DFT results

Co1 Mg1 O4 Si1 in Pnma, No. 62 / PBE+U / formation enthalpy -2.7 eV atom⁻¹
In1 N1 in F-43m, No. 216 / PET-MAD-S 1.6 (machine-learned potential) / bulk modulus 138 GPa; vs observed: In1 N1 (wurtzite, P63mc): bulk modulus 125.5 GPa (fitted with unusually high pressure derivative 12.7, angle-dispersive X-ray diffraction)
D022 NbAl₃ / SevenNet-0 (machine-learned potential) (remark: without LO-TO splitting) / maximum zone-center phonon frequency (no LO-TO splitting) 312 cm^-1
Na2 O1 in Pn-3m, No. 224, keeping the Ag₂O lattice / r²SCAN / calculated minimum direct band gap 1.153 eV
Si2 Ta1 Zr1 in Pmc2₁, No. 26 / PBEsol / average volume per atom 16 Å³ per atom
Rb4PtPdF12 in R-3m / PBE / crystallographic density Dx 4.248 g/cm^3 / avg. NN distance rNN 2.213 Å / a-axis length 6.222 Å / unit-cell edge length c 30.48 Å / average distance from the Rb site to its 12 nearest neighbors 3.120 Å
Co1 S1 Sb1 in P2₁3, No. 198, under biaxial strain of -2.4% in the (001) plane / PBEsol / orientationally averaged effective hole mass (harmonic average) 0.444 m0 / elastic strain energy 20.09 meV/atom / mean in-plane stress (negative in compression) -8.720 GPa
Sb1 Se4 V1 in P-6m2, No. 187, under biaxial strain of +2% in the (11-20) plane / LDA / near-Fermi-level density of states (DOS, window half-width ≈ 0.2 eV) 0.435 states/eV per atom / spin polarization P close to the Fermi level -24.17 % / maximum local spin moment 1.175 μ_B
Ge3Si7 in R3m / LDA / CBM effective mass 0.29 m0
cubic spinel CuRh₂O₄, uniaxially strained by +1.5% along [110], zero transverse strain / AM05 / net magnetic moment μ 0.1 Bohr magnetons per atom
Li2 Sc1 Ta1 in Pmm2, No. 25 / PBEsol / average volume per atom 19 Å³ per atom
Cd1 Ge1 S2 in I4/mcm, No. 140 / PET-MAD-S 1.6 (machine-learned potential) (remark: doubtful: it relaxed to a cell whose proportions differ from the given one's by over 8%) / average volume per atom 30 Å³ per atom
Ge1 Si5 W3 in Fmm2, No. 42, under biaxial strain of +4.5% in the (001) plane / PBEsol / longest Ge–X distance (X = first-shell neighbor) 2.753 Å / lattice strain Δd/d0 of the (001) planes -1.388 %
Ge3 N8 Si3 in Pm, No. 6 / MACE-MPA-0+D3(BJ) (machine-learned potential) / average volume per atom 11 Å³ per atom
Ge4 Si3 Sn1 in Cm, No. 8, Cm atomic arrangement with 33% mixed pairs / HSE06 / calculated VBM–CBM gap 0.6 eV
Cu1 Hf2 La1 O6 in P4/mmm, No. 123, keeping the LaCuTi₂O₆ lattice / PBE / CBM effective mass 0.42 m0